{"compound": "the gas-phase dissociation Nb(SH) → Nb + SH", "method": "B2GP-PLYP-D3(BJ)//ωB97X-D3(BJ)", "remark": "not checked against measurements", "bond cleavage energy at 0 K [eV]": 3.64}
{"compound": "H/Si(100)-(2×1) at one H per dimer atom", "system": "reaction Si-H* + MoO2Cl2 → Si-Cl* + MoHO2Cl at a full inhibitor layer of butylphosphonic acid (bound by BuPO3H2 + H* → PC4H10O3* + H2; 5.1 per nm²), less one molecule per cell,, surface cell area 1.18 nm², p = 10 Pa", "method": "transition-state theory on HSE06-D3(BJ)//r2SCAN+rVV10", "remark": "not checked against measurements; from a constrained structure, not a true saddle; with estimated vibrations", "Arrhenius Ea of the reaction from the adsorbed state at 400 °C [eV]": 1.42, "log10[k(400 °C)/s⁻¹] for the adsorbed precursor state reacting": 2.6, "log10(k_−1/s⁻¹) for the reverse step at 400 °C": 5.3, "log10 of the reactive sticking probability at 400 °C": -8.4}
{"compound": "bare W(110) surface", "system": "ordered monolayer of the alcohol C18H38O (R-OH → RO* + ½ H2, R = octadecyl), molecules packed at 4.04 per nm², 2 to a cell", "method": "optB88-vdW on rev-vdW-DF2 geometries", "remark": "this kind of calculation missed its lab check; such changes were mostly too negative; noisy by about 0.05 eV", "overlayer-induced change in work function ΔW [eV]": -2.14}
{"compound": "*SiH2F2 → *SiHF2 + *H on t-WSi2(112) (tetragonal phase, Si-terminated)", "method": "RPBE//rev-vdW-DF2", "remark": "not checked against measurements", "reaction energy for separately adsorbed reactants and products [eV]": -1.11}
{"compound": "polar orthorhombic (Pca21) HfO2 with Nd on 6.25% of the cation sites and compensating vacancies on 1.56% of the O sites", "system": "(111) film, biaxial strain ε = +2%, one quasi-random cation arrangement in a Hf30Nd2O63 cell", "method": "r2SCAN+rVV10", "remark": "not checked against measurements", "mean static k value at fixed strain": 24.9, "low-frequency dielectric constant along the growth direction at constant strain": 23.1, "orientationally averaged ε∞": 4.69, "static dielectric constant along the long a axis at fixed strain": 20.7, "static dielectric tensor component ε22 at constant strain": 25.8, "static k value along the polar c axis at fixed strain": 28.3}
{"compound": "amorphous InGaZnO4 (cooled at 270 K/ps)", "system": "O atom (bonded to 2 In, 1 Ga and 1 Zn; 2.79 Å from the defect) at an O vacancy (charge +2; the missing O was bonded to 3 In and 1 Zn; nearest metals In at 1.8 Å, Zn at 2.2 Å, In at 2.4 Å, In at 2.6 Å and Zn at 3.3 Å)", "method": "LAK on r2SCAN geometries", "remark": "such values missed their lab check; a learned potential made the glass; includes a lasting rearrangement of the glass", "¹⁷O quadrupolar coupling constant C_Q [MHz]": 3.80}
{"compound": "wurtzite GaN", "system": "H(i)–Mn(Ga), charge +1, Cs symmetry, local vibrational mode: the highest of 4, mainly a stretch of N-H", "method": "r²SCAN", "Δω_harm (H→D at the defect) [1/cm]": -928.6, "harmonic H/D frequency ratio with the defect's H replaced by D": 1.374, "harmonic ¹⁴N → ¹⁵N isotope shift for an N atom 1.02 Å from the defect H atom [1/cm]": -6.6}
{"compound": "CHCHCH2O* → CCHCH2O* + H* on Co(0001)", "method": "rev-vdW-DF2", "C-H bond length in the transition state (breaking bond) [Å]": 1.58, "ν_imag of the transition state (magnitude, slab frozen) [1/cm]": 742, "net charge on the adsorbate at the saddle point (Bader partitioning) [e]": -1.08, "zero-point energy contribution to the forward activation barrier [eV]": -0.11}
{"compound": "one Cr atom on a free-standing octahedral (1T) PtSe2 monolayer missing one Se atom from the upper face and a nearest Se atom from the lower face", "method": "RPBE on r2SCAN+rVV10 geometries", "remark": "not checked against measurements; may not be converged; a trap on the path costs more to leave; leaving the opening costs more", "ΔE‡ for passage through the sheet, relative to the landing site [eV]": 0.32}
{"compound": "A15 Mo3Al", "space_group": "Pm-3n", "system": "r2SCAN structure", "method": "r²SCAN", "Sharvin conductance per unit area through the (001) plane [×10¹⁵ S/m²]": 0.564, "Sharvin conductance per unit area through the (110) plane [×10¹⁵ S/m²]": 0.494, "Sharvin conductance per unit area through the (111) plane [×10¹⁵ S/m²]": 0.504}
{"compound": "Ge", "space_group": "Fd-3m", "system": "in compression along [110], other stresses relaxed", "method": "PBEsol", "σ_true (compression positive) at compressive strain ε = 12% [GPa]": 16.6, "σ_true (compression positive) at compressive strain ε = 13.5% [GPa]": 17.4, "σ_true (compression positive) at compressive strain ε = 14% [GPa]": 17.4, "σ_true (compression positive) at compressive strain ε = 14.5% [GPa]": 17.2, "σ_true (compression positive) at compressive strain ε = 15% [GPa]": 15.6, "σ_true (compression positive) at compressive strain ε = 16% [GPa]": 12.0}
{"compound": "SiO2(101) (α-cristobalite, 4.9 Si–CH3 nm⁻²)", "system": "O atom (in CO; bonded to C) of reacted CO (turned into C2H3O (with CH3 from the slab, on Si)), adsorbed at a surface density of 0.61 × 10¹⁴ per cm²", "method": "HSE06 ΔSCF on r2SCAN+rVV10 geometries", "remark": "its lab check passed, but had no case like this; other products may be lower", "EB(O 1s) (adsorbate-free surface E_vac = 0, calibrated to one experimental line) [eV]": 536.84, "binding energy offset of the oxygen 1s photoemission peak from the substrate's own peak [eV]": 0.09}
{"compound": "freestanding (110)-oriented monoclinic HfO2 (P21/c) thin film with a thickness of 8 cation layers", "system": "3 H2O adsorbed on each surface per 38 Å² cell", "method": "r2SCAN+rVV10", "remark": "not checked against measurements", "mean cation–O bond length for 3-coordinate O at the surface [Å]": 2.08, "average Bader charge on surface O atoms bonded to 3 cations [e]": -1.30, "mean d(M–OH) for surface OH bonded to 1 cation [Å]": 2.10, "net Bader charge averaged over surface OH units each bonded to 1 metal ion [e]": -0.69, "average bond length of surface OH bridging 2 metal atoms [Å]": 2.14, "average q_Bader of surface OH bound to 2 cations [e]": -0.68}
{"compound": "a-In–Ga–Zn–O with cation ratio In:Ga:Zn = 10:1:1", "system": "In atom (neighbours O at 2.05, 2.09 and 2.09 Å; H at 1.85 and 2.01 Å; nearest metal In at 3.36 Å; 1.66 Å from the defect) at an O vacancy holding two H (charge 0; as two H on metals; the missing O was bonded to 3 In; nearest metals In at 1.7 Å, In at 2.3 Å, In at 2.3 Å, In at 3.1 Å and In at 3.6 Å)", "method": "r²SCAN", "remark": "such values missed their lab check, which had only other elements; a learned potential made the glass; the sign means little, as η is near 1", "¹¹⁵In quadrupolar coupling constant C_Q [MHz]": -126, "EFG tensor asymmetry": 0.88}
{"compound": "hydroxylated α-Al2O3(0001) surface with 15.3 bridging OH groups per nm²", "system": "surface O atom (bonded to H and 2 Al, and to Ga of the adsorbate; donating 2 H bonds to O; level with the adsorbate-free surface's top heavy atom) beside intact adsorbed GaF3, adsorbed at a surface density of 0.73 × 10¹⁴ per cm²", "method": "r2SCAN on r2SCAN+rVV10 geometries", "ground-state partial charge on O from Bader analysis [e]": -1.45, "net Bader charge of the core-ionized oxygen atom, core-hole charge included [e]": -0.92}
{"compound": "perovskite-type CaTiO3", "system": "P1 film in (001) orientation, strained +1% along both in-plane directions, a ≤ b in the pseudocubic basis", "method": "PBEsol on r2SCAN+rVV10 geometries", "remark": "not checked against measurements", "⟨Z*aa⟩ of O [e]": -3.04, "average Born effective charge of O along the b axis [e]": -3.06, "average c-axis Born charge of oxygen [e]": -3.14}